First-principles data

rhombohedral GeSb2Te4 (GST124) in No. 160, two-dimensional crystal, 2-layer | vdW-DF2 (remark: doubtful) | valence band maximum below the vacuum level 5.29 eV